With PBE+D3(BJ), we obtain for Ge incorporated on the Al sublattice in alpha-AlCaF5 (1 in every 4 substituted) a substitution energy E_sub of 6.43 eV. With PBEsol, we obtain for Mn substituting for Ru in marcasite-type RuP2 [Pnnm] (1 in 8) (remark: doubtful: it includes the strain energy of another functional's geometry) a substitution energy E_sub of 0.61 eV. With r²SCAN, we obtain for Cu incorporated on the Zn sublattice (site 1 of 3) in Cd3S5TeZn3 [P3m1] (1 in every 9 substituted) (remark: doubtful: it includes the strain energy of another functional's geometry) a substitution energy E_sub of 1.76 eV. Calculations on Se incorporated on the P sublattice in CuPSr [P63/mmc] (1 in every 8 substituted) with PBE yield a substitution energy E_sub of -0.13 eV. Calculations on Nb incorporated on the Zr sublattice in P2Zr [Pnma] (1 in every 8 substituted) with TPSS (remark: doubtful: it includes the strain energy of another functional's geometry) yield a substitution energy E_sub of 1.59 eV. With PET-OMAD-S (machine-learned potential), we obtain for Br incorporated on the Se sublattice (site 4 of 5) in Cd6SSe5 [Cm] (1 in every 15 substituted) a substitution energy E_sub of -0.03 eV. Calculations on Ga incorporated on the Al sublattice (site 1 of 4) in Al5Nb3 [Pmmm] (1 in every 20 substituted) with PBEsol yield a substitution energy E_sub of 0.08 eV. Calculations on Ge incorporated on the Al sublattice (14-fold site) in Al3Cu2Ir [C2/m] (1 in every 12 substituted) with PET-OMAD-S (machine-learned potential) yield a substitution energy E_sub of 1.31 eV. Calculations on Na substituting for K in K2PdCl4 [P4/mmm] (1 in 8) with r²SCAN yield a substitution energy E_sub of 0.64 eV. With r²SCAN+rVV10, we obtain for As incorporated on the Se sublattice (site 3 of 4) in Hf3Se8Ti [P2/m] (1 in every 16 substituted) (remark: doubtful: it includes the strain energy of another functional's geometry) a substitution energy E_sub of 2.15 eV. Calculations on Br substituting for S in Sb2STe2 [R3m] (1 in 7) with optB88-vdW yield a substitution energy E_sub of -0.48 eV. Calculations on In substituting for Zn in MgZnSiO4 [I212121] (1 in 4) with PBEsol yield a substitution energy E_sub of 1.74 eV. Calculations on Sr incorporated on the Na sublattice (11-fold site) in hexagonal Na3Sb [P63/mmc] (1 in every 18 substituted) with PW91 yield a substitution energy E_sub of -0.05 eV. With PET-MAD-S 1.6 (machine-learned potential), we obtain for Ga incorporated on the Si sublattice (3-fold site) in CGeSi2 [R3m] (1 in every 14 substituted) a substitution energy E_sub of -0.97 eV. With revPBE+D3(BJ), we obtain for As incorporated on the S sublattice (3-fold site) in a sheet of Bi4S3Te3 (1 in every 6 substituted) (remark: doubtful: it includes the strain energy of another functional's geometry) a substitution energy E_sub of 1.87 eV. With LDA, we obtain for Cl substituting for S in galena (PbS) [Fm-3m] (1 in 16) a substitution energy E_sub of -0.27 eV.